crystal  case  method  remark  log10 of the rate constant of the reaction from the adsorbed state in s⁻¹ (250 °C)
non-crystalline SiO<sub>2</sub> with 4.1 surface OH groups per square nanometer  reaction O-H* + HfCl4 → O-HfCl3* + HCl at a full inhibitor layer of 1,2,4-triazole (bound by triazole + OH* → C2H2N3* + H2O; 3.4 per nm²), 1.45 nm² cell, gas at 10 Pa  transition-state theory on optB88-vdW//r²SCAN+rVV10  not checked against measurements; one patch of a glass that a learned potential made; the slab has a lower form; with estimated vibrations  -9.8